At the r2SCAN+rVV10 level, Ca3Pb (Pm-3m) shows a ΔH_f of -0.49 eV/atom. At the DFT (r2SCAN) level, Pd5As (C2/m) shows a theoretical electronic band gap of 0.00 eV. Experiment gives Pd5As (complex) a band gap of 0 eV (a metal, no gap).